Simulation summary

Q: What does r2SCAN give for an O atom (bonded to 2 In and 1 Ga; 3.08 Å from the defect) at an O vacancy holding two H (charge 0; as two H on metals; the missing O was bonded to 1 In, 1 Ga and 1 Zn; nearest metals Ga at 1.7 Å, Zn at 2.1 Å, In at 2.2 Å, Zn at 3.4 Å and Ga at 3.5 Å) in non-crystalline In–Ga–Zn oxide with [In]:[Ga]:[Zn] = 2:1:2 (remark: not checked against measurements; a learned potential made the glass; with the core hole its sign may differ)?
A: The O 1s XPS binding energy shift (initial-state approximation) referenced to the mean of all O sites in the defect-free film is -0.17 eV and the change in the atom's initial-state O 1s binding energy on introducing the defect is 0.07 eV.

Task: estimate the r2SCAN+rVV10 result for isolated Mn(ads) on biaxially strained Ir(111) (ε = −3%, compressive) (remark: this method missed its lab check on metal adatoms).
Answer: Eb of the adatom relative to the free atom (negative = bound) -3.806 eV

Q: What does rev-vdW-DF2 give for the band of the umbrella of CH3 bonded to C (4 modes per cell) at the reacting site after the step SiH3(NiPr2) → SiH3* + NiPr2* on clean Mo(110) (1.1 nm² supercell) (remark: not checked against measurements; the product may have lower forms)?
A: The infrared intensity per cell for polarization perpendicular to the surface is 3.6 km/mol.

Q: What does ωB97M-V/SMD//B3LYP-D4 give for the fifth intermediate in the aqueous cleavage of the Si-H bond of SiH(NH2)2-H (a cluster model of hydrogen-rich nitride or polysilazane) by water (3 further explicit waters, in pure water, associative path; at this point: with the bond broken and a new group on the center)?
A: The intrinsic atomic orbital (IAO) charge on the Si center is 1.59 e and the IAO partial charge of the leaving hydrogen atom is -0.55 e.

Q: What does LAK with a full core hole on r2SCAN geometries give for an O atom (neighbours Zn at 2.04 Å (which has 4 O), In at 2.12 Å (5 O), In at 2.16 Å (6 O), In at 2.25 Å (6 O)) in amorphous indium-zinc oxide (1:2 In:Zn) (defect-free quenched configuration #1, spectral broadening 1 eV, measured ZnO peak used as the energy calibration standard) (remark: not checked against measurements; a learned potential made the glass)?
A: The oxygen K-edge photoabsorption cross section at peak 1 of 2 is 0.91 Mb and the oxygen K-edge photoabsorption cross section at peak 2 of 2 is 0.96 Mb.

Q: What does r2SCAN+rVV10 give for the reaction Fe(hfac)* + Hhfac(g) → Fe(hfac)2* + H* (on O) at a top Fe atom (originally bonded to 5 O) on Fe2O3(01-12) (α phase, bare surface) (surface unit cell of 1.35 nm²) (remark: not checked against measurements; a state may be metastable; crowded by its periodic images)?
A: The reaction energy for uptake of the ligand is -1.15 eV.

Task: estimate the LDA result for perovskite CdZrO3 (stress-free, space group R3c, pseudocubic axes a ≤ b ≤ c) (remark: the same calculation in r2SCAN+rVV10 missed its lab check).
Answer: soft-mode fraction of the ionic dielectric constant along a 0.17, soft-mode fraction of the ionic dielectric constant along b 0.17 and c-axis soft-mode contribution normalized to the c-axis ionic dielectric constant 0.17

Task: estimate the rev-vdW-DF2 result for Sn_5/SiO2(101) (α-cristobalite, 2.4 OSiMe3 nm⁻², 2.4 OH nm⁻²) (unreacted on the surface) (remark: the same calculation in r2SCAN+rVV10 missed its lab check; may include a change of the surface itself; the flat form isn't level).
Answer: E_upright/heaped − E_flat -0.58 eV

Task: estimate the r2SCAN+rVV10 result for one B atom on free-standing monolayer h-BN with a four-atom hole (one N and its three neighbours) (where it lands) (remark: bonds of the sheet break open).
Answer: calculated gap between the highest occupied and lowest unoccupied states at Γ for a sheet supercell of 68 atoms 0.70 eV

Task: estimate the PBEsol + non-self-consistent spin-orbit coupling on rescaled r2SCAN geometries result for an unsupported Ø 0.86 nm nanowire with [110] axial orientation, made of Nb3Al (triniobium aluminide) (Pm-3n) (periodic Al6Nb18 cell of 24 atoms, current parallel to the wire, at 300 K) (remark: not checked against measurements; functionals differ widely on its moments; run without spin, though it may be magnetic).
Answer: ballistic conductance Gb 1.74 G₀, ballistic electrical conductance divided by cross-section area 0.239 ×10¹⁵ S/m², specific ballistic conductance (G/A) divided by its bulk value 0.256 and conductivity relative to bulk at the same constant relaxation time 0.108

Q: What does BEEF-vdW on rev-vdW-DF2 geometries give for an ordered monolayer of the phosphonic acid C12H27O3P (R-PO(OH)2 → RPO3H* + H*, R = dodecyl, H* on a surface anion) on bare rutile SnO2(110) (3.11 molecules per nm², 2 per cell) (remark: this kind of calculation missed its lab check; sensitive to the slab's thickness; such changes were mostly too negative; a proton has passed between the heads, so the equation gives their average form)?
A: The coating-induced vacuum level shift without band bending is -1.28 eV.

Q: What does rev-vdW-DF2//r2SCAN+rVV10 give for the reaction O-H* + InMe2(dmp) → O-InMe(dmp)* + CH4 (first ligand exchange; dmp = 3-dimethylaminopropyl) on a-InGaZnO4 slab with a surface OH concentration of 6.9 per nm² (1.16 nm² surface cell) (remark: not checked against measurements; a bond of the adsorbed molecule has already changed; includes a rearrangement of the surface; one patch of a glass that a learned potential made)?
A: The E_ads before reaction (negative = bound) is -1.01 eV.

Q: What does r2SCAN molecular dynamics give for the recoil ejection of TiO3 from the surface of initially bare TiN(100), then modified (N replaced by O: 8.4 per nm²) (kick along the outward normal to the group TiO3 as a whole with ligands that it shared with its neighbours, which has 2 Ti-N and 12 O-Ti bonds to the surface and whose Ti lies 0.36 Å below the highest atom, 0.71 nm² cell at 0 K, one trajectory after a recoil of 23.21 eV, the departing fragment being the kicked atoms with any ligands that hung on them, less any that have broken away)?
A: The E⊥ of the departing fragment at 80.59 fs is 2.75 eV, the E⊥ of the departing fragment at 104.56 fs is 1.18 eV, the E⊥ of the departing fragment at 167.63 fs is 0.49 eV, the E⊥ of the departing fragment at 170.15 fs is 0.48 eV and the E⊥ of the departing fragment at 199.08 fs is 0.40 eV.

Task: estimate the r2SCAN-D4//ωB97X-D3(BJ) result for the gas-phase dissociative ionization e⁻ + VCp(OH) → V(OH)⁺ + Cp + 2 e⁻ (remark: not checked against measurements).
Answer: 0 K thermochemical limit for the reaction 11.40 eV

Task: estimate the HSE06 (partly with r2SCAN force constants) + T-matrix and Boltzmann transport result for Mg on C's site in 3C-SiC (F-43m) (charge +1, 1 unpaired electron, Mg relaxed off the site, like an interstitial beside a vacancy, no free-carrier scattering, 1e20 defects/cm³) (remark: the same calculation in r2SCAN missed its lab check on dopants that give free carriers; the defect's scattering is probably a little low; leaves out scattering by the defect's spin or reorientation; may not be converged in the phonon mesh; rough, as its electronic state depends on the k-points).
Answer: κL (300 K, boundary MFP 20 nm) 25.2 W m-1 K-1, κL (300 K, boundary MFP 100 nm) 46.0 W m-1 K-1 and κL (300 K, boundary MFP 1000 nm) 67.1 W m-1 K-1

Task: estimate the r2SCAN result for Fe on Si's site in Si2CN4 (Aea2) (remark: this charge state isn't settled).
Answer: iron Bader net charge at a total defect charge of +1 1.64 e